First-principles data

Within HSE06 on r²SCAN geometries, an O atom (bonded to 1 In and 3 Zn; 3.62 Å from the defect) at an O vacancy (charge 0; the missing O was bonded to 1 Ga and 3 Zn; nearest metals Zn at 1.5 Å, Zn at 1.6 Å, Zn at 1.9 Å, Ga at 2.6 Å and Zn at 3.1 Å) in amorphous multicomponent oxide with In, Ga and Zn cations in a mole ratio of 1:3:6 (remark: such values missed their lab check; a learned potential made the glass; includes a lasting rearrangement of the glass) is found to have a C_Q(¹⁷O) of -2.10 MHz. An O atom (bonded to 1 In, 1 Ga and 1 Zn at 1.86 to 2.11 Å) in low-density a-InGaZnO4 model with ρ = 5.53 g·cm⁻³ (defect-free, melt-quenched sample 7) was studied in HSE06 on r²SCAN geometries (remark: such values missed their lab check; a learned potential made the glass), where its C_Q(¹⁷O) equals 4.60 MHz. Within DFT (r2SCAN), an O atom (bonded to 4 In at 2.12 to 2.40 Å) in indium zinc oxide (amorphous, 2 In per 1 Zn) (defect-free, melt-quenched sample 2) (remark: such values missed their lab check; a learned potential made the glass) is found to have a C_Q(¹⁷O) of 2.98 MHz and a quadrupolar asymmetry of 0.25. Within DFT (r2SCAN), an O atom (bonded to 4 In; 3.93 Å from the defect) at an O vacancy holding two H (charge +2; as one H on metal and a hydroxyl; the missing O was bonded to 4 In; nearest metals In at 2.0 Å, In at 2.3 Å, In at 2.4 Å, In at 3.0 Å and In at 3.7 Å) in amorphous In2O3 (remark: such values missed their lab check; a learned potential made the glass) is found to have a C_Q(¹⁷O) of 2.69 MHz and a quadrupolar asymmetry of 0.33. An O atom (bonded to 2 In and 1 Ga; to 3 In and 1 Ga without the defect; 3.74 Å from the defect) at interstitial H (charge -1; as H on metal; nearest metals In at 1.8 Å, In at 2.7 Å, In at 2.7 Å, In at 3.1 Å and In at 3.1 Å) in amorphous In-Ga-Zn oxide (In:Ga:Zn = 10:1:1) was studied in DFT (r2SCAN) (remark: such values missed their lab check; a learned potential made the glass; usually not the lowest form at this charge), where its C_Q(¹⁷O) equals 4.26 MHz and its quadrupolar asymmetry equals 0.47. An O atom (bonded to 1 In and 2 Zn; 2.87 Å from the defect) at an O vacancy (charge 0; the missing O was bonded to 2 In and 2 Zn; nearest metals Zn at 1.7 Å, In at 1.8 Å, In at 2.5 Å, Zn at 2.6 Å and Zn at 3.5 Å) in amorphous multicomponent oxide with In, Ga and Zn cations in a mole ratio of 1:1:2 was studied in HSE06 on r²SCAN geometries (remark: such values missed their lab check; a learned potential made the glass), where its C_Q(¹⁷O) equals 5.03 MHz. Within LAK on r²SCAN geometries, an O atom (of a hydroxyl; neighbours In at 2.16 Å (which has 5 O), In at 2.24 Å (6 O), In at 2.30 Å (6 O); H at 1.020 Å; 1.02 Å from the defect) at interstitial H (charge +1; as a hydroxyl; nearest metals In at 2.3 Å, In at 2.6 Å, In at 2.7 Å, In at 2.7 Å and Ga at 3.0 Å) in amorphous In-Ga-Zn oxide (In:Ga:Zn = 2:2:1) (remark: such values missed their lab check; a learned potential made the glass; includes a lasting rearrangement of the glass; the sign means little, as η is near 1) is found to have a C_Q(¹⁷O) of -2.82 MHz and a quadrupolar asymmetry of 1. An O atom (bonded to 2 In and 2 Zn at 1.96 to 2.18 Å) in indium zinc oxide (amorphous, 1 In per 3 Zn) (defect-free, melt-quenched sample 4) was studied in HSE06 on r²SCAN geometries (remark: such values missed their lab check; a learned potential made the glass), where its C_Q(¹⁷O) equals -3.07 MHz. An O atom (bonded to 4 Zn; 3.11 Å from the defect) at an O vacancy holding one H (charge -1; as H on metal; the missing O was bonded to 1 Ga and 2 Zn; nearest metals Zn at 1.6 Å, Zn at 1.7 Å, Zn at 2.1 Å, Zn at 2.2 Å and Zn at 3.3 Å) in amorphous multicomponent oxide with In, Ga and Zn cations in a mole ratio of 1:1:4 was studied in DFT (r2SCAN) (remark: such values missed their lab check; a learned potential made the glass; it may ionize in a larger cell; metals trap two of the electrons, and in HSE06 such forms are almost never as stable as charge +1; includes a lasting rearrangement of the glass), where its C_Q(¹⁷O) equals 3.31 MHz and its quadrupolar asymmetry equals 0.72. Within HSE06 on r²SCAN geometries, an O atom (bonded to 1 In and 3 Zn; 3.04 Å from the defect) at an O vacancy holding one H (charge -1; as H on metal; the missing O was bonded to 1 In and 3 Zn; nearest metals Zn at 1.8 Å, Zn at 2.2 Å, In at 2.3 Å, Zn at 2.5 Å and Zn at 3.1 Å) in indium zinc oxide (amorphous, 1 In per 5 Zn) (remark: such values missed their lab check; a learned potential made the glass; it may ionize in a larger cell; metals trap two of the electrons, and in HSE06 such forms are almost never as stable as charge +1) is found to have a C_Q(¹⁷O) of -2.75 MHz. An O atom (bonded to 2 In and 2 Ga; 3.68 Å from the defect) at an O vacancy holding two H (charge +2; as one H on metal and a hydroxyl; the missing O was bonded to 3 In and 1 Ga; nearest metals In at 2.1 Å, Ga at 2.1 Å, In at 2.4 Å, In at 2.6 Å and In at 3.3 Å) in amorphous In-Ga oxide (In:Ga = 2:1) was studied in DFT (r2SCAN) (remark: such values missed their lab check; a learned potential made the glass), where its C_Q(¹⁷O) equals 3.32 MHz and its quadrupolar asymmetry equals 0.80. Within HSE06 on r²SCAN geometries, an O atom (neighbours Ga at 2.03 Å (which has 5 O), Zn at 2.07 Å (4 O), In at 2.13 Å (6 O), In at 2.25 Å (5 O); 2.52 Å from the defect) at an O vacancy holding two H (charge 0; as two H on metals; the missing O was bonded to 2 In and 1 Ga; nearest metals Ga at 1.8 Å, In at 2.1 Å, Zn at 3.0 Å, In at 3.2 Å and Zn at 3.4 Å) in amorphous multicomponent oxide with In, Ga and Zn cations in a mole ratio of 5:1:6 (remark: such values missed their lab check; a learned potential made the glass; includes a lasting rearrangement of the glass) is found to have a C_Q(¹⁷O) of -2.26 MHz and a quadrupolar asymmetry of 0.29. Within DFT (r2SCAN), an O atom (bonded to 2 Ga and 1 Zn; 3.02 Å from the defect) at an O vacancy (charge +2; the missing O was bonded to 2 Ga and 1 Zn; nearest metals Ga at 2.3 Å, Zn at 2.7 Å, Ga at 3.2 Å, Ga at 3.4 Å and Zn at 3.5 Å) in amorphous In-Ga-Zn oxide (In:Ga:Zn = 1:3:2) (remark: such values missed their lab check; a learned potential made the glass) is found to have a C_Q(¹⁷O) of 4.80 MHz and a quadrupolar asymmetry of 0.74. Within r²SCAN with semicore states, an O atom (bonded to 2 In and 2 Zn at 2.00 to 2.16 Å) in amorphous In-Ga-Zn oxide (In:Ga:Zn = 3:1:2) (defect-free, quenched sample 1) (remark: such values missed their lab check; a learned potential made the glass) is found to have a C_Q(¹⁷O) of -1.09 MHz. An O atom (bonded to 3 In and 1 Zn; 3.11 Å from the defect) at an O vacancy holding one H (charge +1; as H on metal; the missing O was bonded to 1 In and 2 Zn; nearest metals In at 1.8 Å, Zn at 2.1 Å, Zn at 2.7 Å, In at 3.6 Å and In at 3.6 Å) in indium zinc oxide (amorphous, 5 In per 1 Zn) was studied in HSE06 on r²SCAN geometries (remark: such values missed their lab check; a learned potential made the glass), where its C_Q(¹⁷O) equals -2.00 MHz. Within DFT (r2SCAN), an O atom (neighbours Ga at 1.85 Å (which has 4 O), Ga at 1.92 Å (4 O), Ga at 1.99 Å (4 O); 2.22 Å from the defect) at an O vacancy (charge +2; the missing O was bonded to 4 Ga; nearest metals Ga at 1.9 Å, Ga at 2.1 Å, Ga at 2.2 Å, Ga at 2.4 Å and Ga at 3.6 Å) in gallium zinc oxide (amorphous, 5 Ga per 1 Zn) (remark: such values missed their lab check; a learned potential made the glass) is found to have a C_Q(¹⁷O) of 6.36 MHz and a quadrupolar asymmetry of 0.65. Within HSE06 on r²SCAN geometries, an O atom (bonded to 2 In and 1 Zn; 3.92 Å from the defect) at interstitial H (charge -1; as H on metal; nearest metals In at 1.9 Å, Zn at 2.0 Å, In at 2.0 Å, Ga at 3.2 Å and In at 3.5 Å) in amorphous In-Ga-Zn oxide (In:Ga:Zn = 4:1:1) (remark: such values missed their lab check; a learned potential made the glass; usually not the lowest form at this charge) is found to have a C_Q(¹⁷O) of 5.49 MHz. An O atom (neighbours Ga at 1.84 Å (which has 4 O), Zn at 2.01 Å (4 O), In at 2.10 Å (5 O); 2.46 Å from the defect) at an O vacancy (charge +2; the missing O was bonded to 2 In and 1 Zn; nearest metals In at 2.2 Å, Zn at 2.4 Å, In at 2.4 Å, In at 3.1 Å and Zn at 3.2 Å) in amorphous multicomponent oxide with In, Ga and Zn cations in a mole ratio of 2:1:1 was studied in DFT (r2SCAN) (remark: such values missed their lab check; a learned potential made the glass), where its C_Q(¹⁷O) equals 4.00 MHz and its quadrupolar asymmetry equals 0.75. Within LAK on r²SCAN geometries, an O atom (bonded to 2 In and 2 Ga at 1.91 to 2.37 Å) in amorphous In-Ga oxide (In:Ga = 3:1) (defect-free, quenched sample 3) (remark: such values missed their lab check; a learned potential made the glass) is found to have a C_Q(¹⁷O) of 3.15 MHz.